Calculated properties

PET-OMAD-S (machine-learned potential) gives monoclinic Ag6CrGeS8 (space group Pm) ((010) biaxial strain, ε = +1%) an energy relative to the unstrained cell of 0.980 meV/atom and a mean in-plane stress, positive in tension of 0.720 GPa.
SevenNet-l3i5 (machine-learned potential) gives a sheet of MoTe2 (molybdenum ditelluride) (in-plane uniaxial ε = +4.5%, ⊥ shortest lattice translation, other dimensions kept constant) an energy relative to the unstrained cell of 13.45 meV/atom and a uniaxial stress, positive in tension of 2.509 N/m.
PET-OMat-S (machine-learned potential) gives cubic CeLaMg2 (space group Fm-3m) ((001) biaxial strain, ε = +0.5%) an energy relative to the unstrained cell of 0.109 meV/atom and a mean in-plane stress, positive in tension of 0.121 GPa.
EAM (force field) gives orthorhombic TaTi (space group Cmmm) (uniaxial [100] strain of +1.5%) an energy relative to the unstrained cell of 0.870 meV/atom and a uniaxial stress, positive in tension of 1.051 GPa.
MACE-MPA-0 (machine-learned potential) predicts that SrAgNiAs2 (space group I-4m2) (+2% biaxial strain in the (001) plane) has an energy relative to the unstrained cell of 4.039 meV/atom and a mean in-plane stress, positive in tension of 1.526 GPa.
PET-OMAD-S (machine-learned potential) gives orthorhombic MoN6Nb5 (space group Amm2) (uniaxial [010] strain of -2%) an energy relative to the unstrained cell of 5.351 meV/atom and a uniaxial stress, positive in tension of -8.578 GPa.
PET-MAD-S 1.6 (machine-learned potential) gives hexagonal CuMg2 (space group P6_222) (+2% strain along [1-100], no Poisson relaxation) an energy relative to the unstrained cell of 0.648 meV/atom and a uniaxial stress, positive in tension of 1.851 GPa.
PBEsol gives a sheet of HfS5SeSn2 (strained +1.5% along both in-plane axes) an energy relative to the unstrained cell of 4.136 meV/atom and a mean in-plane stress, positive in tension of 1.213 N/m.